DFT results

With PBE+D3(BJ), we obtain for neutral Zn_i in MgTe3Zn2 in Pmm2 (pure-element reservoirs, 24-atom supercell) (remark: doubtful: it includes the strain energy of another functional's geometry) a formation energy E_f of 1.62 eV.